Simulation summary

[r2SCAN on r2SCAN+rVV10 geometries] hydroxylated m-ZrO2(-111) at a bridging OH coverage of 4.5 nm⁻², surface Zr atom (bonded to 8 O; 1.9 Å below the adsorbate-free surface's top heavy atom) beside reacted B2H6 (rearranged), surface coverage 0.75 nm⁻² (remark: other products may be lower): initial-state Bader charge of Zr (no core hole) = 2.67 e, QTAIM charge of Zr in the presence of the core hole, including the hole's charge = 2.71 e
[r2SCAN] zircon-type ZrSiO4, silicon-site vacancy (V_Si), charge -4, atom: Zr with 8 O at 2.01 to 2.60 Å, 2.7 Å from the defect: ground-state partial charge on zirconium from Bader analysis = 2.71 e, shift in the QTAIM atomic charge of Zr from its value in the defect-free crystal = -0.04 e
[r2SCAN+rVV10] one Zr atom on a free-standing octahedral (1T) PtSe2 monolayer missing one Se atom from its upper face, adsorbed from above: net Bader charge of Zr = 1.75 e, Hirshfeld moment on Zr = 0.00 μB, net spin moment = 0 μB, minimum Zr–Pt separation = 2.51 Å
[r2SCAN on r2SCAN+rVV10 geometries] amorphous InGaZnO4 with 6.9 OH per nm², Zr atom (in C8H25N4Zr; bonded to 4 N, and to 2 O of the surface) of reacted Zr(NMe2)4 (turned into C8H25N4Zr (with H from the slab, on Ga and O)), coverage 0.86 per nm² (remark: one small patch, and a learned potential made the glass; the surface is metastable, as it has a lower form; other products may be lower): initial-state Bader charge of Zr (no core hole) = 2.50 e, QTAIM charge of Zr in the presence of the core hole, including the hole's charge = 2.44 e, Bader electrons gained by the adsorbate upon core-hole creation (overestimates the charge transfer) = 0.35
[r2SCAN] ordered Hf0.5Zr0.5O2 [Pc], oxygen-site vacancy (V_O), -2 charge state, polar o-phase, Hf and Zr ordered on alternate (001) planes, O site with O–Hf = 2.13–2.25 Å (×2) and O–Zr = 2.13–2.26 Å (×2) (remark: the vacancy's electrons may be shared out unevenly): Bader charge of one Zr atom 1.9 Å from the defect center = 2.11 e, Bader charge of one Zr atom 2.0 Å from the defect center = 2.03 e, Bader charge of one Hf atom 2.1 Å from the defect center = 2.03 e, Bader charge of one Hf atom 2.2 Å from the defect center = 2.20 e, Bader charge of one O atom 2.4 Å from the defect center = -1.37 e, Bader charge of one O atom 2.5 Å from the defect center = -1.33 e
[r2SCAN on r2SCAN+rVV10 geometries] (0001)-oriented wurtzite-phase ZnO, surface-hydroxylated to 5.6 bridging OH groups/nm², Zr atom (in C6H18N3Zr; bonded to 3 N, and to 2 O of the surface) of the adsorbed product of the step O-H* + Zr(NMe2)4 → O-Zr(NMe2)3* + HNMe2, surface coverage 0.92 nm⁻² (remark: the slab has an unscreened polarization field; the product may have lower forms): initial-state Bader charge of Zr (no core hole) = 2.46 e, QTAIM charge of Zr in the presence of the core hole, including the hole's charge = 2.44 e, Bader electrons gained by the adsorbate upon core-hole creation (overestimates the charge transfer) = 0.47
[r2SCAN on r2SCAN+rVV10 geometries] gaseous zirconium tetrafluoride (ZrF4), Zr atom (bonded to 4 F), isolated molecular species: initial-state Bader charge of Zr (no core hole) = 2.73 e, QTAIM charge of Zr in the presence of the core hole, including the hole's charge = 2.93 e
[r2SCAN] monoclinic HfO2 [P21/c], oxygen–zirconium defect pair (O_i–Zr_Hf), charge -2, atom: Zr with 8 O at 2.08 to 2.52 Å, part of the defect: ground-state partial charge on zirconium from Bader analysis = 2.64 e
[r2SCAN+rVV10] single Zr atom on free-standing graphene with a one-ring six-atom hole, at its landing site: net Bader charge of Zr = 2.10 e, Hirshfeld moment on Zr = 0.00 μB, net spin moment = 0 μB, minimum Zr–C separation = 2.27 Å
[r2SCAN] GaN [P63mc], Zr substituting for Ga at the I2 intrinsic stacking fault on (0001), charge state +1: zirconium Bader net charge at the nearest site to the fault plane = 2.30 e, nearest-neighbor distance of Zr on the site nearest the fault plane = 2.05 Å, Bader charge of Zr far from the fault = 2.32 e, shortest bond length of Zr in the bulk-like region away from the fault = 2.052 Å